{"formula": "gas-phase reaction Ir(CH2CHCH2)(CO)3 → Ir(CO)3 + CH2CHCH2", "xc": "r2SCAN-D4//PBE0-D3(BJ)", "remark": "not checked against measurements", "enthalpy of reaction at 298 K [kJ/mol]": 245.5}
{"formula": "gas-phase reaction HfCpCl3 + C6H5OH → Hf(OC6H5)CpCl2 + HCl", "case": "second reactant: a molecular model of a phenolic hydroxyl; surface modeled: an oxidised carbon mask, or a resist", "xc": "PBE0-D3(BJ)//ωB97X-D3(BJ)", "remark": "not checked against measurements", "ΔH_rxn at 298 K [kJ/mol]": 12.8}
{"formula": "gas-phase reaction AlHI2 → AlI2 + H", "xc": "optB88-vdW//PBE0-D3(BJ)", "remark": "not checked against measurements", "enthalpy of reaction at 298 K [kJ/mol]": 320.9}
{"formula": "gas-phase silylation reaction TaBr5 + SiH2Cl2 → Ta(SiHCl2)Br4 + HBr", "xc": "PW6B95-D3(BJ)//ωB97X-D3(BJ)", "remark": "not checked against measurements", "ΔH_rxn at 298 K [kJ/mol]": 99.2}